| Compound | Case | Functional | Remark | log10(R_Ru(0001)/R_Si3N4) for uptake at 150 °C | log10(R_Ru(0001)/R_Si3N4) for uptake at 250 °C | log10(R_Ru(0001)/R_Si3N4) for uptake at 350 °C |
|---|---|---|---|---|---|---|
| bare Ru(0001) versus amorphous Si3N4 with surface densities of 4.3 nm⁻² NH2 and 4.3 nm⁻² NH | initial uptake of tricarbonyl(2,3-dimethylbutadiene)ruthenium after the inhibitor trimethoxy(propyl)silane (100 Pa; a layer with a one-molecule gap in each cell wherever it stays), precursor at 10 Pa | transition-state theory on r2SCAN+rVV10 (no better than guessing on published processes) | this method missed its lab check on sticking probabilities; first steps on ideal surfaces, not a film's selectivity; one patch of a glass that a learned potential made; the slab has a lower form; this approach missed its lab check on selectivity; uptake on Ru(0001) is rough | 17.0 | 14.6 | 12.9 |